Calculated properties

Task: estimate the PBEsol ΔSCF on r2SCAN+rVV10 geometries result for a surface O atom (bonded to 4 Hf; 3.6 Å below the adsorbate-free surface's top heavy atom) beside intact adsorbed HfCl4 on amorphous HfO2 with 6.7 F per nm² (coverage 0.84 per nm²) (remark: its lab check passed, but had no case like this; one small patch, and a learned potential made the glass; the surface is metastable, as it has a lower form; a bond of the surface opens).
Answer: O 1s binding energy (referenced to the vacuum level of the adsorbate-free surface, calibrated to one measured line) 536.24 eV and O 1s CLS relative to the substrate component 0.46 eV

Task: estimate the HSE06 ΔSCF on r2SCAN+rVV10 geometries result for an O atom (bonded to S and Zn of the surface; O-surface S 1.65 Å, O-surface Zn 1.99 Å) of reacted O3 (split into 3 × O (on S and Zn)) on bare zinc-blende ZnS(110) (coverage 0.82 per nm²) (remark: its lab check passed, but had no case like this; other products may be lower).
Answer: O 1s binding energy (referenced to the vacuum level of the adsorbate-free surface, calibrated to one measured line) 536.48 eV

Q: What does HSE06 ΔSCF on r2SCAN+rVV10 geometries give for a surface O atom (bonded to 4 Mg, and to Mo of the adsorbate; 0.5 Å above the adsorbate-free surface's top heavy atom) beside intact adsorbed MoF6 on clean MgO(100) (coverage 0.71 per nm²) (remark: its lab check passed, but had no case like this; a bond of the surface opens; less sure, as electrons probably drifted into a level that the hole pulls down)?
A: The O 1s binding energy (referenced to the vacuum level of the adsorbate-free surface, calibrated to one measured line) is 535.50 eV and the O 1s CLS relative to the substrate component is 1.80 eV.

Q: What does HSE06 ΔSCF on r2SCAN+rVV10 geometries give for a surface O atom (bonded to 2 Zr, and to C of the adsorbate; 0.1 Å above the adsorbate-free surface's top heavy atom) beside intact adsorbed CoCp(CO)2 on bare monoclinic ZrO2(-111) (coverage 0.75 per nm²) (remark: its lab check passed, but had no case like this; less sure, as electrons probably drifted into a level that the hole pulls down)?
A: The O 1s binding energy (referenced to the vacuum level of the adsorbate-free surface, calibrated to one measured line) is 536.38 eV and the O 1s CLS relative to the substrate component is 1.21 eV.

Q: What does PBEsol ΔSCF on r2SCAN+rVV10 geometries give for a surface O atom (bonded to H and 2 Al, and to Ta of the adsorbate; donating 2 H bonds to O; 0.1 Å above the adsorbate-free surface's top heavy atom; one of 2 alike) beside the adsorbed product of the step O-H* + Ta(NtBu)(NEt2)3 → O-Ta(NtBu)(NEt2)2* + HNEt2 on α-Al2O3 (0001) (hydroxylated, bridging OH: 15.3 nm⁻²) (coverage 0.73 per nm²) (remark: its lab check passed, but had no case like this; the product may have lower forms)?
A: The O 1s binding energy (referenced to the vacuum level of the adsorbate-free surface, calibrated to one measured line) is 535.72 eV and the O 1s CLS relative to the substrate component is 1.38 eV.

Q: What does PBEsol ΔSCF on r2SCAN+rVV10 geometries give for a surface O atom (bonded to H and 3 Cu; 0.1 Å below the adsorbate-free surface's top heavy atom) beside reacted HF (split into F (on Cu) and H (on O)) on bare Cu2O(111) (coverage 0.81 per nm²) (remark: its lab check passed, but had no case like this; another termination may be more stable; the surface is metastable, as it has a lower form; includes a rearrangement of the slab; other products may be lower)?
A: The O 1s binding energy (referenced to the vacuum level of the adsorbate-free surface, calibrated to one measured line) is 538.04 eV and the O 1s CLS relative to the substrate component is 2.03 eV.

Task: estimate the PBEsol ΔSCF on r2SCAN+rVV10 geometries result for an O atom (bonded to H and C; donating an H bond to O) of intact adsorbed 2,2,6,6-tetramethyl-3,5-heptanedione (enol) on Ru(0001)-(2×2) with 0.25 ML of O in hcp sites (coverage 0.57 per nm²) (remark: its lab check passed, but had no case like this).
Answer: O 1s core-level binding energy relative to EF (calibrated against one experimental peak) 532.66 eV

Task: estimate the r2SCAN ΔSCF on r2SCAN+rVV10 geometries result for an O atom (in C13H17O4Zr; bonded to 2 O) of the adsorbed product of the step O-Zr(MeCp)2(OMe)* + O3 → O-Zr(MeCp)(OMe)(MeCpO3)* (earlier: Zr(MeCp)2Me(OMe) binds at O-H and loses Me as CH4) on α-cristobalite SiO2(101) slab with single (Q3) silanols at a coverage of 4.9 nm⁻² (coverage 0.61 per nm²) (remark: its lab check passed, but had no case like this; the product may have lower forms; less sure, as electrons probably drifted into a level that the hole pulls down).
Answer: O 1s binding energy (referenced to the vacuum level of the adsorbate-free surface, calibrated to one measured line) 540.35 eV, O 1s CLS relative to the substrate component 2.38 eV and screening component of the substrate-referenced oxygen 1s binding-energy shift -0.89 eV

Task: estimate the HSE06 ΔSCF on r2SCAN+rVV10 geometries result for an O atom (bonded to 2 Ge of the surface) of reacted O3 (split into O (on Ge) and O2 (on Ge)) on Ge(100)-(2×1), with one OH and one H on each dimer, and every OH on the same side of the row (coverage 0.78 per nm²) (remark: other products may be lower).
Answer: O 1s binding energy (referenced to the vacuum level of the adsorbate-free surface, calibrated to one measured line) 535.02 eV

Q: What does PBEsol ΔSCF on r2SCAN+rVV10 geometries give for an O atom (bonded to H and C, and to Pt of the surface) of intact adsorbed iPrOH on clean (111) surface of platinum (coverage 0.94 per nm²)?
A: The O 1s core-level binding energy relative to EF (calibrated against one experimental peak) is 532.15 eV.

Q: What does RPBE ΔSCF on r2SCAN+rVV10 geometries give for an O atom (bonded to C; one of 3 alike) of intact adsorbed Co(CO)3(NO) on bare Cu(111) (coverage 1.14 per nm²) (remark: its lab check passed, but had no case like this)?
A: The O 1s core-level binding energy relative to EF (calibrated against one experimental peak) is 532.31 eV.

Q: What does RPBE ΔSCF on r2SCAN+rVV10 geometries give for an O atom (in C4H10AlO; bonded to C and Al, and to Al of the surface) of the adsorbed product of the step AlMe2(OiPr) → AlMe(OiPr)* + Me* on clean (111) surface of aluminum (coverage 0.91 per nm²) (remark: its lab check passed, but had no case like this; the product may have lower forms)?
A: The O 1s core-level binding energy relative to EF (calibrated against one experimental peak) is 532.17 eV.

Q: What does r2SCAN ΔSCF on r2SCAN+rVV10 geometries give for an O atom (in CO; bonded to C) of reacted CO (inserted into a surface Si-N bond) on a-Si3N4 terminated by F (4.3 nm⁻²) and NH (4.3 nm⁻²) (coverage 0.86 per nm²) (remark: its lab check passed, but had no case like this; one small patch, and a learned potential made the glass; the surface is metastable, as it has a lower form; other products may be lower)?
A: The O 1s binding energy (referenced to the vacuum level of the adsorbate-free surface, calibrated to one measured line) is 535.91 eV.

Q: What does HSE06 ΔSCF on r2SCAN+rVV10 geometries give for an O atom (in HO2; bonded to O, and to Ga of the surface) of reacted H2O2 (split into HO2 (on Ga) and H (on N)) on clean GaN(10-10) (coverage 1.01 per nm²) (remark: its lab check passed, but had no case like this; other products may be lower; less sure, as electrons probably drifted into a level that the hole pulls down)?
A: The O 1s binding energy (referenced to the vacuum level of the adsorbate-free surface, calibrated to one measured line) is 536.90 eV.

Q: What does RPBE ΔSCF on r2SCAN+rVV10 geometries give for an O atom (in C5O5W; bonded to C; O-C 1.16 Å; one of 4 alike) of reacted W(CO)6 (split into C5O5W (on Pd) and CO (on Pd)) on bare Pd(111) (coverage 0.95 per nm²) (remark: its lab check passed, but had no case like this; other products may be lower)?
A: The O 1s core-level binding energy relative to EF (calibrated against one experimental peak) is 531.19 eV.

Task: estimate the PBEsol ΔSCF on r2SCAN+rVV10 geometries result for an O atom (bonded to C, and to 2 W of the surface; one of 2 alike) of intact adsorbed W(CO)6 on clean (110) surface of tungsten (coverage 0.88 per nm²) (remark: its lab check passed, but had no case like this; partly dissociated, with a bond stretched by over 18%; at best metastable, as a reacted form is lower).
Answer: O 1s core-level binding energy relative to EF (calibrated against one experimental peak) 531.47 eV

Task: estimate the HSE06 ΔSCF on r2SCAN+rVV10 geometries result for a surface O atom (bonded to H and Y, and to Al of the adsorbate; 1.0 Å above the adsorbate-free surface's top heavy atom) beside the adsorbed product of the step O-H* + AlMe3 → O-AlMe2* + CH4 on OH-terminated bixbyite Y2O3(111) with a bridging OH density of 3.1 nm⁻² (coverage 0.52 per nm²) (remark: its lab check passed, but had no case like this; the product may have lower forms).
Answer: O 1s binding energy (referenced to the vacuum level of the adsorbate-free surface, calibrated to one measured line) 535.98 eV and O 1s CLS relative to the substrate component 3.18 eV

Q: What does PBEsol ΔSCF on r2SCAN+rVV10 geometries give for a surface O atom (bonded to 3 Ti, and to Al of the adsorbate; level with the adsorbate-free surface's top heavy atom; one of 2 alike) beside the adsorbed product of the step O-H* + AlMe3 → O-AlMe2* + CH4 on O/TiN(111) (1 ML in bulk-continuation N sites, 1/3 of the O present as OH) (coverage 1.08 per nm²) (remark: its lab check passed, but had no case like this; an idealized termination; the product may have lower forms)?
A: The O 1s core-level binding energy relative to EF (calibrated against one experimental peak) is 530.93 eV.

Task: estimate the PBEsol ΔSCF on r2SCAN geometries result for an added O atom (bonded to 5 W at 1.93 to 2.31 Å; 2.5 Å into the electrode from the electrode's outer plane) at interstitial O (2.5 Å into the electrode from the electrode's outer plane) in a stack of monoclinic HfO2(010) film contacted on both sides by W(110) (remark: atoms' shifts narrowly missed their lab check; one small model of the interface).
Answer: Fermi-level-referenced O 1s binding energy (calibrated with one measured line) 532.52 eV

Q: What does PBEsol ΔSCF on r2SCAN+rVV10 geometries give for a surface O atom (bonded to Ta, and to Al of the adsorbate; 1.2 Å below the adsorbate-free surface's top heavy atom) beside the adsorbed product of the step O-H* + O-AlMe2* → (O)2AlMe* + CH4 (earlier: AlMe3 monomer binds at O-H and loses Me as CH4) on amorphous Ta2O5 surface with OH at an areal density of 4.7 nm⁻² (coverage 0.79 per nm²) (remark: its lab check passed, but had no case like this; one small patch, and a learned potential made the glass; the surface is metastable, as it has a lower form; the product may have lower forms)?
A: The O 1s binding energy (referenced to the vacuum level of the adsorbate-free surface, calibrated to one measured line) is 534.75 eV and the O 1s CLS relative to the substrate component is -0.59 eV.

Q: What does PBEsol ΔSCF on r2SCAN+rVV10 geometries give for a surface O atom (bonded to Ga, and to Ti of the adsorbate; 0.5 Å below the adsorbate-free surface's top heavy atom) beside the adsorbed product of the step O-Ti(OiPr)3* + H2O → O-Ti(OH)(OiPr)2* + iPrOH (earlier: Ti(OiPr)4 binds at O-H and loses OiPr as iPrOH) on amorphous InGaZnO4 surface with OH at an areal density of 6.9 nm⁻² (coverage 0.86 per nm²) (remark: its lab check passed, but had no case like this; one small patch, and a learned potential made the glass; the surface is metastable, as it has a lower form; the product may have lower forms)?
A: The O 1s binding energy (referenced to the vacuum level of the adsorbate-free surface, calibrated to one measured line) is 535.18 eV and the O 1s CLS relative to the substrate component is 0.54 eV.

Q: What does PBEsol ΔSCF on r2SCAN+rVV10 geometries give for a surface O atom (bonded to Ga, and to Si of the adsorbate; 1.2 Å above the adsorbate-free surface's top heavy atom) beside reacted Si2Cl6 (split into Cl4Si2 (on O) and 2 × Cl (on Ga)) on bare β-Ga2O3 (010) surface (coverage 0.73 per nm²) (remark: its lab check passed, but had no case like this; the surface is metastable, as it has a lower form; other products may be lower)?
A: The O 1s binding energy (referenced to the vacuum level of the adsorbate-free surface, calibrated to one measured line) is 536.60 eV and the O 1s CLS relative to the substrate component is 0.17 eV.

Q: What does RPBE ΔSCF on r2SCAN+rVV10 geometries give for an O atom (in C14H20HfO; bonded to C and Hf) of reacted Hf(MeCp)2Me(OMe) (rearranged) on bare Mo(110) (coverage 0.65 per nm²) (remark: its lab check passed, but had no case like this; other products may be lower)?
A: The O 1s core-level binding energy relative to EF (calibrated against one experimental peak) is 531.29 eV.

Q: What does PBEsol ΔSCF on r2SCAN+rVV10 geometries give for a surface O atom (bonded to 2 La, and to C of the adsorbate; 1.2 Å above the adsorbate-free surface's top heavy atom) beside reacted hexafluorobutadiene (split into 3 × F (on La) and C4F3 (on La and O)) on hexagonal La2O3 with a bare (0001) surface (coverage 0.83 per nm²) (remark: its lab check passed, but had no case like this; other products may be lower; a little less sure, as it converged slowly)?
A: The O 1s binding energy (referenced to the vacuum level of the adsorbate-free surface, calibrated to one measured line) is 536.71 eV.

Q: What does r2SCAN ΔSCF on r2SCAN+rVV10 geometries give for an O atom (bonded to Mo, and to Al of the surface; one of 2 alike) of intact adsorbed MoO2Cl2 on AlN(0001) with 75% F coverage relative to the top-layer Al sites (coverage 1.00 per nm²) (remark: its lab check passed, but had no case like this; the slab has an unscreened polarization field; the slab's own field lowers the top's lines by roughly 0.55 eV against the substrate's; a bond of the surface opens)?
A: The O 1s binding energy (referenced to the vacuum level of the adsorbate-free surface, calibrated to one measured line) is 538.64 eV.

Task: estimate the r2SCAN ΔSCF result for an O atom (bonded to 1 Si at 1.69 Å and 3 Hf at 2.22 to 2.46 Å; bonded to the added Si; 4.3 Å into the monoclinic HfO2(010) from the electrode's outer plane) at Si on Hf's site (3.6 Å into the monoclinic HfO2(010) from the electrode's outer plane) in a stack of O-enriched TiN(001)/monoclinic HfO2(010)/TiN(001) heterostructure (O excess of 3.7 nm⁻²) (remark: atoms' shifts narrowly missed their lab check; one small model of the interface; includes a wider rearrangement of the stack; the oxide's binding energies are probably too high).
Answer: Fermi-level-referenced O 1s binding energy (calibrated with one measured line) 532.14 eV

Q: What does r2SCAN ΔSCF on r2SCAN+rVV10 geometries give for a surface O atom (bonded to 3 Zn, and to In of the adsorbate; level with the adsorbate-free surface's top heavy atom) beside the adsorbed product of the step O-H* + InMe2(dmp) → O-InMe(dmp)* + CH4 (dmp = 3-dimethylaminopropyl) on hydroxylated wurtzite ZnO(0001) (5.6 bridging OH/nm²) (coverage 0.92 per nm²) (remark: its lab check passed, but had no case like this; the slab has an unscreened polarization field; the slab's own field lowers the top's lines by roughly 0.2 eV against the substrate's; the product may have lower forms)?
A: The O 1s binding energy (referenced to the vacuum level of the adsorbate-free surface, calibrated to one measured line) is 532.39 eV, the O 1s CLS relative to the substrate component is -0.89 eV and the initial-state contribution to the O 1s core-level shift relative to the substrate peak is -0.71 eV.

Task: estimate the r2SCAN ΔSCF on r2SCAN+rVV10 geometries result for a surface O atom (bonded to H, and to Si of the adsorbate; accepting an H bond from O; 1.4 Å above the adsorbate-free surface's top heavy atom) beside reacted Si2H6 (split into SiH3 (on Si) and H4OSi (with OH from the slab, with no bond to the surface)) on Si0.5Ge0.5(100), with OH on each dimer's Si and H on its Ge, on alternate sides of the row (coverage 0.82 per nm²) (remark: its lab check passed, but had no case like this; one random arrangement of the alloy; other products may be lower).
Answer: O 1s binding energy (referenced to the vacuum level of the adsorbate-free surface, calibrated to one measured line) 537.40 eV

Q: What does HSE06 ΔSCF on r2SCAN+rVV10 geometries give for a surface O atom (bonded to 2 Ti, and to Ti of the adsorbate; 0.1 Å above the adsorbate-free surface's top heavy atom) beside the adsorbed product of the step Ti(OiPr)4 → Ti(OiPr)3* + OiPr* on clean anatase TiO2(101) (coverage 0.86 per nm²) (remark: its lab check passed, but had no case like this; the product may have lower forms)?
A: The O 1s binding energy (referenced to the vacuum level of the adsorbate-free surface, calibrated to one measured line) is 536.04 eV and the O 1s CLS relative to the substrate component is 0.39 eV.